First-principles data

SevenNet-l3i5 (machine-learned potential) predicts that the (0001) surface of hcp Co [P63/mmc] (13.9 Å film) has a surface energy per unit area of 1.75 J/m². Measurements on Co (β (HCP), P63/mmc) find a mean surface energy of 2.1 J/m². DFT-PBEsol gives SiGe3N4O2 [P1] a density of 4.156 g/cm^3, a mean nearest-neighbour distance of 1.735 Å, a unit-cell edge length a of 5.058 Å, a b of 5.430 Å, a cell length c of 5.434 Å and an average distance between Si and its 4 nearest neighbours of 1.708 Å.